First-principles data

We ran DFT (r2SCAN) on ScFeSi (100) (P4/nmm, No. 129) (7.8 Å slab) (remark: doubtful) and found that its surface energy is 1.88 J/m2.
We ran DFT (r2SCAN) on the (110) surface of MgHfPtZn (F-43m) (4.5 Å film) and found that its surface energy is 1.47 J/m2.
We ran r²SCAN+D4 on lithium cadmium borate (001) (P-1, No. 2) (5.5 Å slab) and found that its surface energy is 0.50 J/m2.
When Cu<sub>2</sub>HgSiS<sub>2</sub>Se<sub>2</sub> (110) (Fmm2, No. 42) (13.9 Å slab) is calculated with r²SCAN+SOC (remark: doubtful: it includes the strain energy of another functional's geometry), the surface energy is 0.55 J/m2.
We ran rigid-ion Morse (force field) on anticotunnite dilithium oxide (001) (8.7 Å slab) and found that its surface energy is 0.84 J/m2.
We ran DFT (PBEsol) on a (101)-oriented surface of silver tetrabromomercurate(II) (I-42m, No. 121) (16.1 Å slab) and found that its surface energy is 0.09 J/m2.
We ran SevenNet-l3i5 (machine-learned potential) on Ir<sub>4</sub>Al (100) (I4/m, No. 87) (9.0 Å slab) and found that its surface energy is 2.70 J/m2.
When PtSbSe (001) (P2<sub>1</sub>3, No. 198) (12.7 Å slab) is calculated with DFT (r2SCAN) (remark: doubtful: it includes the strain energy of another functional's geometry), the surface energy is 0.37 J/m2.
We ran DFT (r2SCAN) on In<sub>3</sub>Se (11-20) (R-3m, No. 166) (9.8 Å slab) and found that its surface energy is 0.36 J/m2.
We ran hybrid DFT (HSE06) on Ir<sub>2</sub>Si (100) (Pnma, No. 62) (10.5 Å slab) (remark: doubtful: it includes the strain energy of another functional's geometry) and found that its surface energy is 2.75 J/m2.
We ran r²SCAN+SOC on Ca<sub>2</sub>Mg<sub>6</sub>Y (11-20) (P6/mmm, No. 191) (13.6 Å slab) (remark: doubtful: it includes the strain energy of another functional's geometry) and found that its surface energy is 0.89 J/m2.
We ran DFT (PBEsol) on Mn<sub>3</sub>B<sub>2</sub> (101) (P4/mbm, No. 127) (6.4 Å slab) and found that its surface energy is 3.52 J/m2.
We ran HISS on TiCoNi<sub>2</sub>Si<sub>2</sub> (100) (P2<sub>1</sub>/m, No. 11) (11.4 Å slab) (remark: doubtful: it includes the strain energy of another functional's geometry) and found that its surface energy is 2.06 J/m2.
When thallium(I) hexafluoroantimonate (100) (C2/m, No. 12) (15.3 Å slab) is calculated with hybrid DFT (HSE06) (remark: doubtful: it includes the strain energy of another functional's geometry), the surface energy is 0.05 J/m2.
We ran PBEsol+D3 on LiSrBi (100) (P4/nmm, No. 129) (9.6 Å slab) (remark: doubtful: it includes the strain energy of another functional's geometry) and found that its surface energy is 0.89 J/m2.
When LaCo<sub>2</sub>AsN (100) (Cmcm, No. 63) (3.7 Å slab) is calculated with DFT (PBEsol), the surface energy is 1.46 J/m2.
We ran HSE12 on HfTi<sub>5</sub>In<sub>6</sub> (001) (Immm, No. 71) (19.0 Å slab) (remark: doubtful: it includes the strain energy of another functional's geometry) and found that its surface energy is 1.55 J/m2.
When Hf<sub>6</sub>Sn<sub>2</sub>Ge (10-10) (P-62m, No. 189) (6.5 Å slab) is calculated with PET-OMAD-S (machine-learned potential), the surface energy is 1.72 J/m2.
When the (100) surface of V7Pt (I4/mmm) (8.4 Å film) is calculated with r²SCAN+SOC (remark: doubtful: it includes the strain energy of another functional's geometry), the surface energy is 2.82 J/m2.
We ran DFT (PBEsol) on the (010) surface of Y2NiGe (P21/m) (8.2 Å film) and found that its surface energy is 1.42 J/m2.
When CaNi<sub>2</sub>P<sub>4</sub> (010) (Fddd, No. 70) (11.5 Å slab) is calculated with DFT (PBEsol), the surface energy is 1.13 J/m2.
When SmCuSb<sub>2</sub> (100) (P4/nmm, No. 129) (4.3 Å slab) is calculated with DFT (PBEsol), the surface energy is 0.75 J/m2.
We ran DFT (PBEsol) on the (110) surface of HfTiTe4 (Imma) (5.5 Å film) and found that its surface energy is 0.42 J/m2.
When Ti<sub>3</sub>MoAl<sub>2</sub> (11-20) (P-3m1, No. 164) (8.9 Å slab) is calculated with DFT-LDA (remark: doubtful: it includes the strain energy of another functional's geometry), the surface energy is 2.45 J/m2.